Computed values

- Si0.5Ge0.5(100)-(2×1), with one Cl on each dimer atom, one impact of a neutral 25 eV Kr atom, incident along the normal, on a line that passes 0.53 Å from Cl 2.0 Å above the top and 1.22 Å from Ge at the top, slab at 0 K: PBEsol molecular dynamics (remark: not checked against measurements; one trajectory, not a mean) maximum depth d_max of Kr below the topmost host atom (negative above it) -1.70 Å, peak recoil energy among slab atoms 14.08 eV